First-principles data

| crystal | symmetry | functional | frequency of the strongest IR mode [1/cm] | intensity of the strongest IR band [km/mol] | total infrared intensity [km/mol] | highest polar LO phonon frequency [1/cm] |
|---|---|---|---|---|---|---|
| tetragonal Ag4HfTe4 | I-42m, No. 121 | r²SCAN+rVV10 and r²SCAN | 189 | 174 | 360 | 195 |
| Ba3InAs3 | Pnma | r²SCAN+rVV10 and r²SCAN | 132 | 391 | 1789 | 207 |
| tetragonal Ba4Fe2S4I5 | I4/m, No. 87 | r²SCAN+rVV10 and HSE06 | 379 | 487 | 2022 | 387 |
| Ba2MnTaO6 | I4/mmm | r²SCAN+U and HSE06 | 234 | 5353 | 13056 | 736 |
| monoclinic BiAsTe3 | P21/m, No. 11 | r²SCAN+rVV10 and r²SCAN | 53 | 1156 | 3241 | 196 |
| triclinic BaLaZnNbO6 | P1, No. 1 | DFT (r2SCAN) | 192 | 1429 | 11158 | 754 |
| wolframite-type MgWO4 | P2/c, No. 13 | DFT (r2SCAN) | 569 | 1258 | 5595 | 924 |
| monoclinic SrPt(PO4)2 | C2/m, No. 12 | DFT (r2SCAN) | 891 | 3388 | 9878 | 1192 |
| trigonal LaInWO6 | P-31c, No. 163 | DFT (r2SCAN) | 228 | 2447 | 11371 | 702 |
| MgHfN2 | R-3m | DFT (r2SCAN) | 300 | 4410 | 6915 | 675 |
| trigonal BiHfTaO6 | P-31c, No. 163 | DFT (r2SCAN) | 233 | 2902 | 13321 | 676 |
| cobalt blue (CoAl2O4) | - | PBEsol+U | 477 | 3371 | 5232 | 800 |
| La3CuSnSe7 | P63 | r²SCAN+rVV10 and r²SCAN | 157 | 942 | 2884 | 269 |
| monoclinic K2FeP2S6 | P21/c, No. 14 | r²SCAN and HSE06 | 587 | 1495 | 3158 | 641 |
| Ba3SiS5 | I4/mcm | r²SCAN+rVV10 and r²SCAN | 527 | 1043 | 3751 | 576 |
| monoclinic FeSb(PO4)2 | P21/m, No. 11 | r²SCAN+U+rVV10 and HSE06 | 1070 | 2813 | 12198 | 1218 |
| orthorhombic Cs2Te3 | Cmc21, No. 36 | r²SCAN+rVV10 and r²SCAN | 147 | 190 | 390 | 167 |
| tetragonal Ta4Ir5Sb5 | I-4, No. 82 | DFT (r2SCAN) | 188 | 1468 | 3865 | 232 |
| cubic Sr2FeAsO6 | Fm-3m, No. 225 | r²SCAN+U and HSE06 | 235 | 5510 | 10823 | 743 |
| monoclinic Ba2VO4 | P21/c, No. 14 | r²SCAN+U and HSE06 | 654 | 1354 | 5699 | 801 |
| TiOCl | Pmmn | r²SCAN+U+rVV10 and HSE06 | 426 | 1690 | 2515 | 781 |
| monoclinic BaSc2Si3O10 | P21/m, No. 11 | DFT (r2SCAN) | 892 | 2038 | 13992 | 1099 |
| monoclinic Y3PO3 | C2/m, No. 12 | DFT (r2SCAN) | 370 | 1036 | 7573 | 638 |
| trigonal BaSn(SO4)2 | P-3, No. 147 | DFT (r2SCAN) | 1042 | 5892 | 9738 | 1170 |
| half-Heusler LaPdBi | - | r²SCAN+rVV10 and r²SCAN | 130 | 193 | 195 | 138 |
| CdZnSi2As4 | I-4 | DFT (r2SCAN) | 389 | 796 | 1707 | 402 |
| rhombohedral CaGa2As2O7 | R32, No. 155 | DFT (r2SCAN) | 563 | 1684 | 6987 | 979 |
| MoO3 | Pnma | DFT (r2SCAN) | 146 | 2748 | 8752 | 1019 |
| CsCdPO4 | P21 | DFT (r2SCAN) | 976 | 606 | 3795 | 1091 |
| hexagonal SrGaSbO | P63mc, No. 186 | DFT (r2SCAN) | 282 | 858 | 1904 | 619 |
| orthorhombic InBF4 | Pnma, No. 62 | DFT (r2SCAN) | 993 | 833 | 2605 | 1143 |
| kolbeckite (ScPO4·2H2O) | - | DFT (r2SCAN) | 3269 | 1528 | 13158 | 3568 |